tetragonal barium tungstate, (100) biaxial strain, ε_∥ = +2%, ε_⊥ = 0 by GGA-PBEsol → E_strained − E_unstrained 4.176 meV per atom, average in-plane normal stress (+ tensile, − compressive) 2.481 GPa
monoclinic AlNi (C2/m) by r²SCAN → calculated E_g 0.00 eV; vs measured: AlNi (CsCl structure, Pm-3m): band gap 0 eV (metallic, no gap)
hexagonal Zr3Ru3Ge2Si (P-62m) by HSE → electronic DOS in a window of about ±0.2 eV centered on the Fermi energy 0.321 states/eV per atom
Mn2FePd9 (P-3m1) by PET-OMat-S (machine-learned potential) (remark: without LO-TO splitting) → highest-frequency Γ mode without LO–TO splitting 223 cm^-1